Simulation summary

Q: What does r2SCAN+rVV10 give for MnTa3S6 (No. 182)?
A: The largest atomic moment is 4.10 μB, the magnetisation is 0.28 T, the size of the spin polarisation at Fermi level is 47 % and the lead of parallel spins over the best other order is 20 meV per magnetic atom.

Task: estimate the r2SCAN+U result for Li5MoBr8 (No. 65) (remark: the magnetic order is undecided).
Answer: largest atomic moment 2.34 μB, magnetisation 0.00 T and lead of parallel spins over the best other order 0.0 meV per magnetic atom

Q: What does r2SCAN+rVV10 give for TiRhGa (P63/mmc)?
A: The largest atomic moment is 0.32 μB, the magnetisation is 0.00 T, the size of the spin polarisation at Fermi level is 0.00 % and the lead of parallel spins over the best other order is -10.5 meV per magnetic atom.

Task: estimate the r2SCAN result for Tm2Mn3Ge5 (No. 128) (remark: 4f moments left out).
Answer: largest atomic moment 3.21 μB, magnetisation 0.19 T, size of the spin polarisation at Fermi level 14 % and lead of parallel spins over the best other order -105 meV per magnetic atom

Q: What does r2SCAN give for MnFeSn (No. 164)?
A: The largest atomic moment is 3.75 μB, the magnetisation is 0.00 T, the size of the spin polarisation at Fermi level is 0.00 % and the lead of parallel spins over the best other order is -29 meV per magnetic atom.

Q: What does r2SCAN+U give for ZrV3O9 (No. 9) (remark: the magnetic order is undecided)?
A: The largest atomic moment is 0.58 μB, the magnetisation is 0.05 T and the lead of parallel spins over the best other order is 0.0 meV per magnetic atom.

Task: estimate the r2SCAN result for TiCuIn (P63/mmc).
Answer: largest atomic moment 0.73 μB, magnetisation 0.00 T, size of the spin polarisation at Fermi level 0.00 % and lead of parallel spins over the best other order -14 meV per magnetic atom

Task: estimate the r2SCAN+U result for Ca3Ni2Ge3O12 (C2/c).
Answer: largest atomic moment 1.13 μB, magnetisation 0.10 T and lead of parallel spins over the best other order 1 meV per magnetic atom